DFT results

TiV2Mn (Immm), (100) surface, 7.3 Å film by SevenNet-0 (machine-learned potential) → E_surf 2.67 J m⁻²
(110) tetragonal intermetallic Ta₃Au surface (P4/mmm), 4.8 Å thick film by PET-MAD-S 1.6 (machine-learned potential) → E_surf 2.14 J m⁻²
monoclinic rhodium nickel boride (Rh₃NiB₂) (C2/m), (100) facet, 16.4 Å thick film by PBEsol → E_surf 2.50 J m⁻²
(112̄0) rhombohedral intermetallic BaSrMgPd surface (R3m), 9.1 Å thick film by MACE-MPA-0 (machine-learned potential) → E_surf 0.39 J m⁻²